DFT results

| Crystal | Space group | Functional | Ordinary index no at 589 nm (E ⊥ c) | RI at 589 nm (along c) |
|---|---|---|---|---|
| Ba3CaO9Pu2 | P-3m1 | r2SCAN shifted to the HSE06 gap | 2.07 | 2.10 |